{"formula": "SiO2-capped Si0.5Ge0.5(001) pseudomorphically strained to silicon", "case": "Ge atom (bonded to 2 Si at 2.36 to 2.37 Å and 2 Ge at 2.39 to 2.42 Å; 2.7 Å from the defect's centre; 7.8 Å into the Si0.5Ge0.5 from the interface) at interstitial H (charge -1; 7.9 Å into the Si0.5Ge0.5 from the interface) in a stack", "xc": "HSE06 ΔSCF", "remark": "atoms' shifts narrowly missed their lab check; one small model of the interface; the alloy is an ordered stand-in", "Ge 2p CLS vs. the same atom with the defect absent [eV]": -0.49}
{"formula": "model 2 of the GeO2/Ge(001) interface", "case": "Ge atom (bonded to 5 O at 1.78 to 1.88 Å; 1.9 Å from the defect's centre; 5.0 Å into the amorphous GeO2 from the interface) at an O dangling bond (backed by one Ge) (charge -1; 4.4 Å into the amorphous GeO2 from the interface) in a stack", "xc": "PBEsol ΔSCF on HSE06 geometries", "remark": "atoms' shifts narrowly missed their lab check; one small model of the interface", "Ge 2p CLS vs. the same atom with the defect absent [eV]": -1.13, "initial-state contribution to the Ge 2p core-level shift relative to the same atom without the defect [eV]": -1.07, "final-state (screening) contribution to the Ge 2p binding energy shift relative to the same atom in the defect-free structure [eV]": -0.06}
{"formula": "diamond-cubic germanium", "sg": "Fd-3m", "case": "Bi_Ge-Al_Ge pair, at the measured lattice, charge 0, atom: Ge with 1 Al at 2.42 Å and 3 Ge at 2.44 Å, 2.4 Å from the defect", "xc": "r2SCAN ΔSCF", "remark": "such values missed their lab check; one k-point can split like atoms by about 0.3 eV", "ΔBE(Ge 2p) vs. defect-free bulk [eV]": -0.37, "Ge 2p initial-state CLS vs. defect-free bulk [eV]": -0.35, "final-state term of the Ge 2p CLS (referenced to the defect-free bulk) [eV]": -0.02}
{"formula": "A-lanthanum sesquioxide", "case": "N_O-Ge_La pair, charge 0, on the O site with 4 La at 2.37 to 2.45 Å, atom: Ge with 1 N at 1.80 Å and 3 O at 1.81 to 1.87 Å, part of the defect", "xc": "r2SCAN ΔSCF", "remark": "such values missed their lab check", "Ge 2p binding energy minus that of germanium substituting for lanthanum in charge state +1 [eV]": -0.78, "initial-state component of the Ge 2p XPS chemical shift, referenced to germanium substituting for lanthanum in the +1 charge state [eV]": -0.54, "final-state component of the Ge 2p CLS (vs. Ge_La with q = +1) [eV]": -0.24}
{"formula": "wurtzite aluminium nitride", "sg": "P6_3mc", "case": "Ge_Al-Ga_Al pair, charge -1, atom: Ge with 3 N at 2.01 to 2.02 Å, part of the defect", "xc": "PBEsol ΔSCF on r2SCAN geometries", "remark": "such values missed their lab check", "Ge 2p binding energy minus that of germanium substituting for aluminum in charge state +1 [eV]": -2.49}